Simulation summary

La4IrSeS2 [P2/m], +2.4% uniaxial deformation along [001], cell otherwise fixed by r²SCAN -> avg. NN distance r_NN 2.936 angstrom, minimum first-shell coordination distance d_min of La 2.850 angstrom, longest La–X distance (X = first-shell neighbor) 3.143 angstrom
FrK2NbO4 [I-42m], under +1.5% shear between [110] and [001] by HSE06 -> avg. NN distance r_NN 2.223 angstrom, minimum first-shell coordination distance d_min of Nb 1.846 angstrom, longest Nb–X distance (X = first-shell neighbor) 1.849 angstrom
GeP [P-3m1], at the lattice parameters of SiP by rev-vdW-DF2 -> avg. NN distance r_NN 2.328 angstrom, average nearest-neighbor distance at the 4-coordinate Ge site 2.365 angstrom
PdPbS [Pca2_1], at the lattice parameters of PdSnS by r²SCAN -> avg. NN distance r_NN 2.489 angstrom, average nearest-neighbor distance at the 4-coordinate Pb site 2.690 angstrom
NaLiWO4 [I-4], on the lattice of NaLiCrO4 by HSE06 -> avg. NN distance r_NN 1.868 angstrom, average nearest-neighbor distance at the 4-coordinate W site 1.775 angstrom
HfSiO4 [F-43m], +2.4% uniaxial deformation along [110], cell otherwise fixed by r²SCAN -> avg. NN distance r_NN 1.683 angstrom, minimum first-shell coordination distance d_min of Hf 1.940 angstrom, longest Hf–X distance (X = first-shell neighbor) 1.954 angstrom
MoAu5 [P-62m], +2% biaxial strain in the (0001) plane, other dimensions held by r²SCAN -> avg. NN distance r_NN 2.856 angstrom, minimum first-shell coordination distance d_min of Au 2.798 angstrom, longest Au–X distance (X = first-shell neighbor) 2.979 angstrom
Ag5Au2 [C2/m], ε_biax = +2% in the (100) plane, all other strains zero by r²SCAN -> avg. NN distance r_NN 2.927 angstrom, minimum first-shell coordination distance d_min of Au 2.927 angstrom, longest Au–X distance (X = first-shell neighbor) 3.005 angstrom
L12 Fe3Ga [Pm-3m], spins 120° order by PBEsol -> avg. NN distance r_NN 2.544 angstrom
L10 TiAl, under +4.5% shear between [110] and [001] by r²SCAN -> avg. NN distance r_NN 2.778 angstrom, minimum first-shell coordination distance d_min of Ti 2.778 angstrom, longest Ti–X distance (X = first-shell neighbor) 2.906 angstrom
HfV2C2 [Immm], at the lattice parameters of TiV2C2 by r²SCAN -> avg. NN distance r_NN 2.025 angstrom, average nearest-neighbor distance at the 4-coordinate Hf site 2.189 angstrom
rhombohedral BiAlO3 [R3c], ε_biax = +2% in the (10-10) plane, all other strains zero by HSE06 -> avg. NN distance r_NN 1.943 angstrom, minimum first-shell coordination distance d_min of Bi 2.228 angstrom, longest Bi–X distance (X = first-shell neighbor) 2.661 angstrom
VNi2Pb [P2_1/m], at the lattice parameters of VNi2Ge by r²SCAN -> avg. NN distance r_NN 2.320 angstrom, average nearest-neighbor distance at the 11-coordinate Pb site 2.600 angstrom
HfSe3 [P21/m], -3% biaxial strain in the (001) plane, other dimensions held by r2SCAN+D3(BJ) -> avg. NN distance r_NN 2.525 angstrom, minimum first-shell coordination distance d_min of Hf 2.687 angstrom, longest Hf–X distance (X = first-shell neighbor) 2.801 angstrom
Hf2TiNi4Ge4 [Immm], +1.6% uniaxial deformation along [010], cell otherwise fixed by r²SCAN -> avg. NN distance r_NN 2.466 angstrom, minimum first-shell coordination distance d_min of Ge 2.357 angstrom, longest Ge–X distance (X = first-shell neighbor) 2.842 angstrom
Co2Cu4AgMg [Pmm2], on the lattice of Co2Cu4AgAl by PBEsol -> avg. NN distance r_NN 2.489 angstrom, average nearest-neighbor distance at the 12-coordinate Mg site 2.609 angstrom
Mo3Sb [Pm-3n], ε_biax = +3% in the (001) plane, all other strains zero by r²SCAN -> avg. NN distance r_NN 2.658 angstrom, minimum first-shell coordination distance d_min of Sb 2.869 angstrom, longest Sb–X distance (X = first-shell neighbor) 2.930 angstrom
KAu2PO4 [I-42m], at the lattice parameters of KAg2PO4 by r²SCAN -> avg. NN distance r_NN 1.908 angstrom, average nearest-neighbor distance at the 4-coordinate Au site 2.342 angstrom
Zr3PdNiCuAl3 [P-6], ε_biax = +1.5% in the (11-20) plane, all other strains zero by r²SCAN -> avg. NN distance r_NN 2.618 angstrom, minimum first-shell coordination distance d_min of Zr 2.709 angstrom, longest Zr–X distance (X = first-shell neighbor) 3.131 angstrom
Cs4ZnCdSb2H2 [Pm], +1% uniaxial deformation along [001], cell otherwise fixed by HSE06 -> avg. NN distance r_NN 2.605 angstrom, minimum first-shell coordination distance d_min of Cd 1.870 angstrom, longest Cd–X distance (X = first-shell neighbor) 1.870 angstrom
HfZr2S6 [P-31m], at the lattice parameters of HfTi2S6 by r2SCAN+D3(BJ) -> avg. NN distance r_NN 2.502 angstrom, average nearest-neighbor distance at the 6-coordinate Zr site 2.520 angstrom
CuScS2 [P-4m2], at the lattice parameters of CuInS2 by r²SCAN -> avg. NN distance r_NN 2.368 angstrom, average nearest-neighbor distance at the 4-coordinate Sc site 2.462 angstrom
Hg3GeS2Se2 [Cmmm], at the lattice parameters of Pb3GeS2Se2 by r²SCAN -> avg. NN distance r_NN 2.882 angstrom, average nearest-neighbor distance at the 6-coordinate Hg site 3.015 angstrom
Pd3Co3Pt2Ni2 [P4mm], on the lattice of Fe3Co3Pt2Ni2 by PBEsol -> avg. NN distance r_NN 2.476 angstrom, average nearest-neighbor distance at the 8-coordinate Pd site 2.481 angstrom
SnS2 [Fd-3m], +1.2% shear strain between [001] and [110] by HSE06 -> avg. NN distance r_NN 2.563 angstrom, minimum first-shell coordination distance d_min of S 2.560 angstrom, longest S–X distance (X = first-shell neighbor) 2.570 angstrom
LaSb [P4/mmm], at the lattice parameters of PuSb by PBEsol -> avg. NN distance r_NN 3.217 angstrom, average nearest-neighbor distance at the 12-coordinate La site 3.295 angstrom
Fe2SbO [I4_1/amd], at the lattice parameters of Fe2BiO by PBEsol -> avg. NN distance r_NN 2.145 angstrom, average nearest-neighbor distance at the 20-coordinate Sb site 3.353 angstrom
CH3SiNO [Pnma], ε_biax = +2% in the (001) plane, all other strains zero by HSE06+D3 -> avg. NN distance r_NN 1.349 angstrom, minimum first-shell coordination distance d_min of N 1.192 angstrom, longest N–X distance (X = first-shell neighbor) 1.192 angstrom
Zr3CO [R-3], at the lattice parameters of Zr3NO by r²SCAN -> avg. NN distance r_NN 2.254 angstrom, average nearest-neighbor distance at the 6-coordinate C site 2.270 angstrom
Sr2Al3GaSe8 [Pm], at the lattice parameters of Ba2Al3GaSe8 by HSE06 -> avg. NN distance r_NN 2.544 angstrom, average nearest-neighbor distance at the 8-coordinate Sr site 3.397 angstrom
BiTiO3 [P6_3/mmc], at the lattice parameters of GdTiO3 by PBEsol -> avg. NN distance r_NN 2.005 angstrom, average nearest-neighbor distance at the 6-coordinate Bi site 2.307 angstrom
BiSbTe3, isolated sheet, uniaxial strain of +4% parallel to the shortest primitive vector, no Poisson relaxation by PBEsol -> avg. NN distance r_NN 3.022 angstrom, thickness between the outermost atoms 7.285 angstrom, minimum first-shell coordination distance d_min of Te 2.928 angstrom, longest Te–X distance (X = first-shell neighbor) 3.213 angstrom